First-principles data

Within PET-OMat-S (machine-learned potential), Hg2ZnTe3 in Imm2 is found to have a volume of 34 Å³/atom.
Within DFT (LDA), substitutional iodine on the selenium site (I_{Se}) in Tl3VSe4 in I-43m (1 in every 16 substituted) is found to have a net spin moment of the cell of 1 μB and a largest spin moment on one atom of 0.993 μB.
TaNbN2 in Imm2 was studied in SevenNet-l3i5 (machine-learned potential), where its bulk modulus equals 334 GPa.
Within AM05, Co2Ni3Si10 in Immm is found to have a density of states within about 0.4 eV of the Fermi level of 0.164 states/eV per atom.
the Co5Ni(001) surface in P2/m (18.0 Å thick film) was studied in DFT (LDA), where its density of states within about 0.2 eV of the Fermi level equals 1.166 states/eV per atom, its spin polarisation near the Fermi level equals -68.05 % and its largest spin moment on one atom equals 1.700 μB.
Within DFT-PBEsol, the CdMnS2(11-20) surface in R3m (8.2 Å thick film) (remark: not the ground state) is found to have a largest spin moment on one atom of 4.187 μB.
A two-dimensional crystal of WSeTe in R3m (number of layers: 2) was studied in r²SCAN+D3(BJ) (remark: doubtful), where its ionization potential equals 4.1 eV.
Within DFT-PBEsol, a two-dimensional crystal of CrNbS4 is found to have a mean distance to the nearest neighbour of 2.360 Å, a height between the outermost atoms of 3.024 Å, a lattice constant a of 3.301 Å, a lattice constant b of 5.565 Å and a mean distance from S to its 3 nearest neighbours of 2.394 Å.
Neutral tin on the silicon site (Sn_{Si}) (site 1 of 4) in SnSi4C5 in R3m (simulation box of 40 atoms) was studied in DFT-PBEsol, where its mean outward shift of the defect site's first shell of neighbours equals 0.179 Å and its largest shift of a host atom equals 0.254 Å.
Within DFT-PBEsol, the 4H-germanium(0001) surface (20.0 Å slab, dangling bonds saturated with H) (remark: doubtful: so small a gap may close between the k-points) is found to have a theoretical band gap of 0.1 eV.
Within PET-OMAD-S (machine-learned potential), the TiW2(010) surface in Cmmm (20.2 Å thick film) is found to have a surface energy of 2.7 J/m2.
Within DFT-PBEsol, Pb substituting for Cu in K5CuSb2 in R-3m (under +1.2% of biaxial strain in the (0001) plane (on the ordered crystal's own axes), 14.3% Pb) is found to have a lattice constant a of 5.961 Å, a lattice constant c of 27.89 Å, a mean distance from the doped site to its 2 nearest neighbours of 2.944 Å and a change in volume per atom of 0.304 %.
the A-type yttrium oxide(0001) surface in P-3m1 (5.8 Å thick film) was studied in DFT-r2SCAN, where its electron affinity equals 2.1 eV. In experiments on Y2O3 (Ia-3), the electron affinity is 1.84 eV.
Within DFT-PBE, the CuAl3(010) surface in C2/m (8.3 Å thick film) is found to have a work function of 4.0 eV.
A (110)-cut slab of magnesium oxide (~14 Å thick, outermost Mg replaced by Zn) was studied in DFT-PBE, where its mean distance to the nearest neighbour equals 2.089 Å, its height between the outermost atoms equals 11.89 Å and its distance from a replaced site to the nearest atom of the rest of the film equals 2.088 Å.
Within MACE-MPA-0+D3(BJ) (machine-learned potential), a neutral cadmium vacancy defect (v_{Cd}) (next to 2 S and 2 Se) in Cd2Zn2S3Se in Pmm2 (32-atom host supercell, chemical potentials taken from the elemental phases) is found to have a formation energy of 2.5 eV.